First-principles data

- TaNbTe4 (P-6m2), neutral Te vacancy (next to 3 Ta), 24-atom cell, from the pure elements: LDA (remark: doubtful: it includes the strain energy of another functional's geometry) formation enthalpy 2.72 eV
- MgSn2O3 (P2_1/m, No. 11), Au replacing Mg (AuMg), 1 in 4: HSE06@PBE calculated maximum gap around the Fermi energy 1.554 eV, calculated E_gap (HOMO-LUMO) 1.554 eV, total spin moment per cell 1 μB, maximum site-projected spin moment 0.456 μB
- ordered Ge2.5Si0.5N4 (I-4, No. 82), neutral O at an interstitial site (O_i), 28-atom cell, from the pure elements: r²SCAN formation enthalpy 1.25 eV
- Ga2PN (P-4m2, No. 115): PBEsol energy relative to the composition-weighted average of GaP and GaN in their F-43m forms 233.2 meV atom⁻¹
- Ge2BiSbTeSe4 (Cm): LDA formation energy -0.15 eV atom⁻¹
- hexagonal La2O2S (10-11) surface (P-3m1, No. 164), 6.2 Å film: LDA electron affinity 1.99 eV
- RbKS3 (Cmc21), (100) surface, 14.7 Å film: SCAN electron affinity 3.12 eV
- Ni2MnGa (I4/mmm), (100) surface, 5.6 Å film: r²SCAN total magnetic moment per atom 1.15 μB/atom
- cubic perovskite BaMoO3 (Pm-3m), neutral Ba vacancy, 35-atom cell: LDA DOS within ~0.4 eV of E_F 0.363 states/eV per atom
- B2Al2P3Sb (Amm2, No. 38): PBEsol atomic volume 17.4 Å³/atom
- CuAlTe2 (R3m), neutral Cu interstitial, 28-atom cell: PBEsol DOS within ~0.4 eV of E_F 0.159 states/eV per atom
- Ga2AlN3 (P3m1, No. 156), neutral vacant Al site (VAl) (site 1 of 2), 36-atom cell, from the pure elements: r²SCAN (remark: doubtful: it includes the strain energy of another functional's geometry) formation enthalpy 9.02 eV
- TaWS4 (P-6m2), P substituting for S (next to 3 Ta), under +1% of biaxial strain in the (0001) plane, 6.25% P: PBE+D3(BJ) (remark: doubtful: the average over energy may be far from the value at the Fermi level itself, and can even change the other way) DOS within ~0.4 eV of E_F 0.351 states/eV per atom
- TaNbCN (P3m1, No. 156): MACE-MPA-0 (machine-learned potential) bulk modulus B_0 288 GPa
- LiCo3Fe3Si4 (R3m): PET-OMat-S (machine-learned potential) atomic volume 11.6 Å³/atom
- AgAl (11-20) surface (P-6m2, No. 187), 10.4 Å film: PBE avg. NN distance r_NN 2.720 Å, slab thickness between the outermost nuclei 8.637 Å, shortest interatomic distance 2.663 Å
- GeSSe (P3m1, No. 156): revPBE+D3(BJ) (remark: doubtful: so small a gap may close between the k-points) calculated energy gap 0.05 eV
- Y2Ga2AlInN6 (P1, No. 1): PBE calculated density 5.341 g/cm3, avg. NN distance r_NN 2.008 Å, lattice parameter along the a axis 5.377 Å, length of lattice vector b 6.004 Å, c lattice constant 6.020 Å, mean bond length at the Al site for 4-fold coordination 1.927 Å
- Cs4ZnHgCl8 (Pm, No. 6): vdW-DF-cx (remark: doubtful: it includes the strain energy of another functional's geometry) energy relative to the composition-weighted average of Cs2HgCl4 and Cs2ZnCl4 in their P21 forms 0.182 meV atom⁻¹
- Al2GaNP2 (11-20) surface (P3m1, No. 156), 5.5 Å film: MS2 ionization potential 5.51 eV
- Pb2ZrTiO6 (P4mm): PBE lattice parameter along the a axis 4.002 Å, c lattice constant 8.911 Å
- PtNiGeSi (P21/m), (010) surface, 3.5 Å film: optB88-vdW work function 4.64 eV
- ScAl2N3 (Cc, No. 9): vdW-DF-cx (remark: doubtful: it includes the strain energy of another functional's geometry) formation energy -1.79 eV atom⁻¹
- SbNbSe4 (P2/m, No. 10), nanosheet, 2 layers: PBE+D3(BJ) DOS within ~0.2 eV of E_F 0.192 states/eV per atom